Calculated properties

PBEsol run on KLiSnN2 (space group P-4m2) finished: isotropic shear modulus μ (Hill approximation) = 20.46 GPa, Hill-averaged Young's modulus = 54.94 GPa, C11 = 132.8 GPa, C12 = 35.92 GPa
r2SCAN run on LuNi2B2C (space group I4/mmm), (100) surface, 5.1 Å film finished: electronic density of states near the Fermi level (within about 0.2 eV) = 0.490 states/eV per atom
PBE run on InGaAsSb (space group No. 160), substitutional Ge impurity at the Sb site, 1 in every 7 substituted finished: electronic density of states near the Fermi level (within about 0.4 eV) = 0.157 states/eV per atom
PBEsol run on B2 NiMn (space group Pm-3m), (110) surface, 4.1 Å film finished: net magnetic moment μ = 2.25 μ_B/atom
PET-OMat-S+D3(BJ) (machine-learned potential) run on Ga₃As₂Sb (space group No. 119), (100) surface plane, t_film = 6.3 Å finished: surface energy γ = 0.75 J/m²
r2SCAN run on InGaTe2 (space group R-3m), (11-20) surface, 8.5 Å film finished: electronic density of states near the Fermi level (within about 0.2 eV) = 0.353 states/eV per atom
HSE06 run on SnGe₃SSe₃ (space group No. 6), neutral Ge vacancy (next to 1 S and 2 Se), 32 atoms/cell finished: computed width of the largest electronic gap close to E_F = 1.118 eV, computed energy of the lowest unoccupied state relative to the highest occupied state = 0.097 eV
PBEsol run on MnFePtNi (space group No. 99), (110) surface plane, t_film = 9.5 Å finished: net magnetic moment μ = 1.92 μ_B/atom